DFT results

Mg in the fcc-Cu Σ9(111)/(-1-15)[1-10] asymmetric tilt GB (substitutional at a Cu site 3.2 Å from the GB plane, one solute per 1.00 nm²) was studied in DFT-r2SCAN (remark: this method missed its lab check), where its segregation energy relative to a substitutional site in bulk Cu (negative = favorable segregation) equals -0.30 eV.

Ag segregated to the coincidence interface between Cu(001) and TiN(001) (one solute atom per 0.83 nm², with TiN strained 1.5% and 1.5% to fit a 13:9 surface-cell match at 33.7° rotation) was studied in RPBE (remark: not checked against measurements; an idealized interface, with no sites tried inside the TiN), where its energy change on moving the solute from a substitutional site in bulk Cu to the most stable segregation site equals -0.54 eV.

P at the Cu(111)/TaN(0001) coincidence interface with N-terminated WC-type TaN (substitutional on Cu (2.9 Å from the interface plane, one solute per 0.66 nm²), 4:3 commensurate cells, misorientation 30°, TaN strains -0.6% and -0.6%) was studied in DFT-r2SCAN (remark: not checked against measurements; an idealized interface, with no sites tried inside the TaN), where its segregation energy relative to a substitutional site in bulk Cu (negative = favorable segregation) equals 0.03 eV.